surface-hydroxylated m-HfO<sub>2</sub>(-111) (2.3 OH_t and 2.3 OH_br per nm²), surface Hf atom (bonded to 6 O, and to N of the adsorbate; 1.7 Å below the adsorbate-free surface's top heavy atom) beside intact adsorbed NH, surface coverage 0.76 nm⁻² by r²SCAN on r²SCAN+rVV10 geometries -> Bader charge of Hf (ground state) 2.62 e, Bader charge of Hf (with the core hole, counting its charge) 2.75 e